{"formula": "Sr11CaGdBi11Cu12S36(1 1 1) surface", "sg": "Pm", "xc": "DFT-r2SCAN", "surface formation energy [J/m2]": 0.5}
{"formula": "BaCuGa", "sg": "C2/m", "xc": "DFT-r2SCAN", "volume per atom [Å³ per atom]": 27}
{"formula": "Li2LaInSe4", "sg": "I-42m", "xc": "an optimally tuned hybrid (PBE-based, with a spin-orbit correction)", "excess of the minimum direct energy gap over E_g as predicted by the optimally tuned hybrid [eV]": 0.46}
{"formula": "Sr2LaIn5As6(11-20) surface", "sg": "P3m1", "xc": "DFT-r2SCAN", "remark": "on (11−20), N next to La and Sr, H to As and La", "r²SCAN barrier height ΔE‡ for dissociating adsorbed NH3 [eV]": 0.76, "r2SCAN transition-state energy for NH3 dissociation [eV]": -0.32}
{"formula": "orthorhombic perovskite ScAlO3", "xc": "HSEsol", "ΔH_f [eV per atom]": -3.5}
{"formula": "Zr5O4N4", "sg": "F-43m", "xc": "DFT-r2SCAN", "net magnetization [μB/atom]": 0.0}
{"formula": "Ag3ZrO4", "sg": "C2/m", "xc": "DFT-r2SCAN", "ΔH_f [eV per atom]": -1.4}
{"formula": "Sr3Al10Si2", "sg": "I4/mmm", "xc": "DFT-r2SCAN", "net magnetization [μB/atom]": 0.0}
{"formula": "Ni2Pd6CuAu3Al6", "sg": "Cm", "xc": "DFT-r2SCAN", "ΔH_f [eV per atom]": -0.6}
{"formula": "CsRbBa2Hf2Ta2O12", "sg": "Amm2", "xc": "DFT-HSE06", "calculated smallest direct band-gap energy E_g,dir [eV]": 3.46}
{"formula": "Pb3TiO6", "sg": "Cc", "xc": "r²SCAN+rVV10", "D_calc [g/cm^3]": 8.12, "cohesion energy [eV per atom]": 4.93}
{"formula": "NiRh3Si4", "sg": "R3", "xc": "DFT-r2SCAN", "G [GPa]": 87, "E-modulus [GPa]": 233}
{"formula": "LaBiO2S", "sg": "I4mm", "xc": "evGW0 from r²SCAN", "E_g^dir (evGW₀) [eV]": 3.17}
{"formula": "Ac2SiO4Te", "sg": "Pbcm", "xc": "r²SCAN+rVV10", "bulk modulus B_0 [GPa]": 105}
{"formula": "CdSnO3(1 0 0) surface", "sg": "Pnma", "xc": "DFT-r2SCAN", "surface formation energy [J/m2]": 1.4}
{"formula": "TiIrVO6", "sg": "P-421m", "xc": "DFT-r2SCAN", "ΔH_f [eV per atom]": -2.3}
{"formula": "In15Se14", "sg": "R-3", "xc": "r²SCAN+rVV10", "volume per atom [Å³ per atom]": 31}
{"formula": "Ba5Bi2Te2", "sg": "P21/c", "xc": "DFT-HSE06", "calculated smallest direct band-gap energy E_g,dir [eV]": 1.45, "calculated energy gap including spin-orbit interaction [eV]": 1.13}
{"formula": "PbZnTeO6", "sg": "P321", "xc": "DFT-r2SCAN", "G [GPa]": 62, "E-modulus [GPa]": 165}
{"formula": "B2O3", "sg": "C2/c", "xc": "r²SCAN+rVV10", "hole self-trapping energy [eV]": 0.67, "position of the hole polaron level relative to the valence band edge [eV]": 1.95}
{"formula": "PbLa3Sb4Se4S8", "sg": "P1", "xc": "r²SCAN+rVV10", "G [GPa]": 19, "E-modulus [GPa]": 50}
{"formula": "ZrRhGe", "sg": "F-43m", "xc": "DFT-r2SCAN", "G [GPa]": 37, "E-modulus [GPa]": 102}
{"formula": "Hf6Sn3C4", "sg": "P-6m2", "xc": "DFT-r2SCAN", "D_calc [g/cm^3]": 11.38, "decomposition energy (negative if stable) [meV atom⁻¹]": 25, "cohesion energy [eV per atom]": 6.88, "D(E_F) [per eV per atom]": 0.29}
{"formula": "beta-HgS", "sg": "F-43m", "xc": "r²SCAN+rVV10", "D_calc [g/cm^3]": 7.54, "decomposition energy (negative if stable) [meV atom⁻¹]": 42, "cohesion energy [eV per atom]": 2.11, "experiment": "density 7.73 g/cm³ (cubic, black, 293 K), cohesive energy 95 kcal/mol (four-coordinate structure)"}